We ran r2SCAN+rVV10 on the reaction O-H* + (O)2AlMe* → (O)3Al* + CH4 (later ligand exchange; following O-H* + AlMe3 → O-AlMe2* + CH4 and then O-H* + O-AlMe2* → (O)2AlMe* + CH4; the grafted Al is bonded to two O and one OH of the surface) on amorphous SiO2 with 4.1 OH per nm² (1.45 nm² cell) (remark: one patch of a glass that a learned potential made) and found that its zero-point energy correction to the activation energy is -0.10 eV and its ΔE_ZPE of the reaction, with the products at infinite separation is -0.03 eV.

When the etch step (*Ge)2(*GeCl)GeCl + Cl2(g) → (*Ge)2GeCl2 + *GeCl2 (Cl2 breaking the Ge-Ge dimer bond) on Cl-terminated Ge(100)-(2×1), one Cl per dimer atom (in-plane supercell area: 1.28 nm2) is calculated with r2SCAN+rVV10 (remark: its electronic state is in doubt), the ZPE correction to Ea (from the adsorbed state) is -0.03 eV and the ZPE correction to ETS (referenced to separated reactants) is -0.02 eV.

When the reaction SiH2Cl2(g) → SiHCl2* + H* (dissociative adsorption) at the two atoms of one dimer (bare Si and bare Si) on clean Si(001)-(2×1) under +3.0% biaxial strain (2.51 nm² simulation cell) is calculated with r2SCAN+rVV10, the zero-point vibrational contribution to the activation energy out of the adsorbed precursor state is -0.02 eV, the zero-point vibrational energy (ZPVE) correction to the TS energy, relative to the separated reactants is -0.01 eV, the ΔZPE_ads before reaction is 0.01 eV and the ΔE_ZPE of the product state, referenced to the separated reactants is 0.02 eV.

When the reaction Br* + H* → HBr(g) (recombinative desorption) at an adatom and the nearest rest atom (Si-Br and Ge-H) on otherwise clean Si(111)-2×2 with adatoms (1.54 nm² cell) is calculated with r2SCAN+rVV10 (remark: the saddle may be that of another motion), the zero-point energy correction to the activation energy is -0.08 eV.

When the reaction O-H* + (O)2MoF4* → (O)3MoF3* + HF (later ligand exchange; following O-H* + MoF6 → O-MoF5* + HF and then O-H* + O-MoF5* → (O)2MoF4* + HF; the grafted Mo is bonded to two O and one OH of the surface) on hydroxylated α-Al2O3(0001), with 15.3 bridging OH per nm² (1.37 nm² cell) is calculated with r2SCAN+rVV10, the zero-point energy correction to the activation energy is -0.12 eV and the ΔE_ZPE of the reaction, with the products at infinite separation is -0.13 eV.

We ran r2SCAN+rVV10 on the etch step *AlF + *F → AlF2(g) (the Al is an adatom, and takes F from the terrace) on Al(111) with 3.6 F per nm² on its terrace (1.10 nm² cell) (remark: the saddle may be that of another motion) and found that its ZPE correction to the activation energy is -0.01 eV.

We ran r2SCAN+rVV10 on the etch step CCl4(g) → CCl3 (near the surface, with no covalent bond to it) + Cl (on 1 Zr), where the CCl3 is held as a cation (CCl4 breaking its C-Cl bond) on clean m-ZrO₂(-111) (in-plane supercell area: 1.33 nm2) and found that its ZPE correction to Ea (from the adsorbed state) is -0.01 eV, its ZPE correction to ETS (referenced to separated reactants) is 0.01 eV, its zero-point energy correction to the pre-reaction adsorption energy is 0.02 eV and its zero-point contribution to the reaction energy, referenced to the separated reactants and taken to the product is 0.02 eV.

When the etch step CF4(g) → CF3 (on 1 O) + F (on 1 Hf) (CF4 breaking its C-F bond) on bare monoclinic HfO2(-111) (1.31 nm² cell) is calculated with r2SCAN+rVV10, the ZPE correction to Ea (from the adsorbed state) is -0.05 eV, the ZPE correction to ETS (referenced to separated reactants) is -0.03 eV, the zero-point energy correction to the pre-reaction adsorption energy is 0.02 eV and the zero-point contribution to the reaction energy, referenced to the separated reactants and taken to the product is 0.03 eV.

When the etch step *TiF2 + *O + HF(g) + HF(g) → *TiF2-F + *O-H + HF(g) (HF splitting its H-F bond over TiF2 and O, with a second HF as the proton's relay) on fluorinated anatase TiO2(101), with 5.2 terminal F and 5.2 bridging F per nm² (lateral cell size: 1.16 nm²) is calculated with r2SCAN+rVV10, the barrier ZPE correction (referenced to the adsorbed initial state) is -0.08 eV, the zero-point vibrational energy (ZPVE) contribution to the transition state energy relative to isolated reactants is 0.08 eV, the zero-point contribution to the pre-reaction co-adsorption energy of the two molecules is 0.16 eV and the ΔZPE of reaction (isolated reactants to isolated products) is 0.13 eV.

When the reaction H2(g) + Cl* → H* + HCl(g) (exchange with a surface group; the two bonds swap partners) at a surface Si atom at a step's edge on stepped (000-1) surface of 4H-SiC (bilayer step height), all other surface sites capped by H (with an H-terminated Si neighbour, 2.62 nm² supercell) is calculated with r2SCAN+rVV10, the zero-point vibrational contribution to the activation energy out of the adsorbed precursor state is 0.02 eV, the zero-point vibrational energy (ZPVE) correction to the TS energy, relative to the separated reactants is 0.09 eV, the ΔZPE_ads before reaction is 0.06 eV and the ΔZPE of reaction (separated reactants → separated products) is 0.10 eV.

When the reaction O-H* + O-Hf(NMe2)3* → (O)2Hf(NMe2)2* + HNMe2 (later ligand exchange; following O-H* + Hf(NMe2)4 → O-Hf(NMe2)3* + HNMe2; the grafted Hf is bonded to one O and two OH of the surface) on hydroxylated hexagonal La2O3(0001), with 10.0 OH per nm² (1.20 nm² cell) is calculated with r2SCAN+rVV10, the zero-point energy correction to the activation energy is -0.10 eV and the ΔE_ZPE of the reaction, with the products at infinite separation is 0.03 eV.

We ran r2SCAN+rVV10 on the reaction O-H* + SnMe4 → O-SnMe3* + CH4 (first ligand exchange) on amorphous InGaZnO4 with 6.9 OH per nm² (1.16 nm² cell) (remark: one patch of a glass that a learned potential made) and found that its ZPVE correction to ΔE‡ referenced to the adsorbed reactants is -0.11 eV, its ZPE contribution to the barrier height measured from the separated reactants is -0.10 eV, its ZPE correction to E_ads (before reaction) is 0.01 eV and its ΔZPE (separated reactants → separated products) is -0.04 eV.

We ran r2SCAN+rVV10 on the reaction OMe* + H* → MeOH (ligand's removal by adsorbed hydrogen; following MeOH → OMe* + H*) on bare Mo(110) facet (1.12 nm² simulation cell) and found that its zero-point energy correction to the activation energy is -0.06 eV and its ΔE_ZPE of the reaction, with the products at infinite separation is 0.07 eV.

When the etch step *WF + *F → WF2(g) (the W is an adatom, and takes F from the terrace) on W(110) whose terrace holds 0.9 F atoms per nm² (in-plane supercell area: 1.13 nm2) is calculated with r2SCAN+rVV10, the ZPE correction to the activation energy is -0.01 eV and the ZPE(separated products) − ZPE(reactants) is -0.03 eV.

We ran r2SCAN+rVV10 on the etch step (*N)2(*NH)Si(NH2) + HI(g) → (*N)2(*NH)SiI + NH3(g) (HI replacing NH2) on (0001) surface of β-Si₃N₄ with 6.0 NH₂ nm⁻² and 6.0 NH nm⁻² (in-plane supercell area: 1.50 nm2) (remark: the saddle covers only a later part of the step; the saddle may be that of another motion) and found that its vibrational zero-point correction to ΔE‡, relative to the first structure on the path is -0.04 eV and its ZPE correction to ETS (referenced to separated reactants) is 0.15 eV.

We ran r2SCAN+rVV10 on the etch step *AlBr + HBr(g) → *AlBr-Br + H (on 1 N) (HBr splitting its H-Br bond; once the site has reacted with 1 HBr) on clean (10-10) facet of AlN (lateral cell size: 0.93 nm²) and found that its zero-point correction to the activation barrier (from an intermediate) is -0.01 eV, its zero-point vibrational energy (ZPVE) contribution to the transition state energy relative to isolated reactants is 0.02 eV and its ZPE correction to E_ads (before reaction) is 0.01 eV.

We ran r2SCAN+rVV10 on the reaction CH3* + H* → CH4(g) (recombinative desorption) at two bonded surface atoms (Ga-CH3 and N-H) on otherwise clean GaN(10-10), with one Al atom in the nearest like top site that isn't bonded to the site (1.32 nm² cell) and found that its zero-point energy correction to the activation energy is -0.15 eV and its ΔE_ZPE of the reaction, with the products at infinite separation is -0.08 eV.

We ran r2SCAN+rVV10 on the reaction Ti(NMe2)4 → Ti(NMe2)3* + NMe2* (dissociative adsorption) on bare Ru(0001) facet (1.01 nm² simulation cell) and found that its zero-point vibrational contribution to the activation energy out of the adsorbed precursor state is -0.03 eV, its zero-point vibrational energy (ZPVE) correction to the TS energy, relative to the separated reactants is -0.04 eV, its ΔZPE_ads before reaction is -0.01 eV and its ΔE_ZPE of the product state, referenced to the separated reactants is -0.01 eV.